[HSE06-D3(BJ)//r2SCAN+rVV10] amorphous Si3N4 with 4.3 NH2 and 4.3 NH per nm², reaction [C5H9O2]* + Mo(CO)6 → [C5H9O2]Mo(CO)5* + CO at a full inhibitor layer of pivalic acid (bound by tBuCOOH + NH2* → C5H9O2* + NH3; 3.4 per nm²), less one molecule per cell,, 1.16 nm² cell (remark: not checked against measurements; its edge-sharing tetrahedra may be unusually reactive; one patch of a glass that a learned potential made; the slab has a lower form): transition-state energy (relative to the separated reactants) = 0.77 eV, activation barrier (from the adsorbed state) = 1.43 eV, reaction energy (from the separated reactants to the adsorbed products) = 0.35 eV, reaction energy (from the separated reactants to the separated products) = 0.37 eV
[ωB97M-V//ωB97X-D3(BJ)] the gas-phase dissociation CF3CH2I⁻ → CH2ICF2⁻ (as loosely held pieces) + F, parent molecule: 1,1,1-trifluoro-2-iodoethane (remark: not checked against measurements): dissociation energy at 0 K = 2.77 eV